First-principles data

r2SCAN meta-GGA gives Nb2FeCo9 in P4/mmm, No. 123 a formation energy of 0.01 eV per atom. r²SCAN+U gives Rb3SrNp2O9 in P3m1, No. 156 a formation energy of -2.67 eV per atom. r²SCAN+rVV10 gives SnSb3Te6 in Cm a formation energy of -0.15 eV per atom. r2SCAN meta-GGA gives HfRh6Sn in P4/mmm a formation energy of -0.53 eV per atom. r²SCAN+rVV10 gives Dy6NiCl10 in P-1, No. 2 a formation energy of -2.23 eV per atom. r²SCAN+rVV10 gives C6H12N4OS in P-1, No. 2 a formation energy of -0.11 eV per atom. r2SCAN meta-GGA predicts that Mg13Mn in C2/m, No. 12 has a formation energy of 0.03 eV per atom. r2SCAN meta-GGA gives Ba3Ag4Sn4 in Immm, No. 71 a formation energy of -0.50 eV per atom. r2SCAN meta-GGA gives YZr2Cu4Ge4 in Immm a formation energy of -0.57 eV per atom. r2SCAN meta-GGA predicts that RbBe2F5 in C2, No. 5 has a formation energy of -3.44 eV per atom. r2SCAN meta-GGA predicts that V4MnFe in C2/m, No. 12 has a formation energy of -0.12 eV per atom. r2SCAN meta-GGA predicts that Sr2PdHfO6 in P21/c, No. 14 has a formation energy of -2.65 eV per atom. r2SCAN meta-GGA predicts that Ag3AmSe3 in R-3, No. 148 has a formation energy of -0.74 eV per atom. r2SCAN meta-GGA predicts that NaAgBe2F6 in C2/c, No. 15 has a formation energy of -2.95 eV per atom. r2SCAN meta-GGA predicts that CaNpP2 in R-3m has a formation energy of -1.42 eV per atom. r²SCAN+rVV10 gives AlSe in P-6m2, No. 187 a formation energy of -0.82 eV per atom.